DFT results

At the r²SCAN shifted to the HSE06 gap level, Bi4O5Br2 in P21 shows a lowest photon energy with direct absorption coefficient α_dir ≥ 1 μm⁻¹ of 3.98 eV, a computed absorption onset energy minus bandgap of 0.30 eV, a lowest photon energy with direct absorption coefficient α_dir ≥ 10 μm⁻¹ of 4.51 eV, a direct optical absorption coefficient α at λ = 589 nm of 0.00 per μm and an ideal solar cell efficiency for a 0.5 μm thick absorber with direct absorption only of 0.1 %.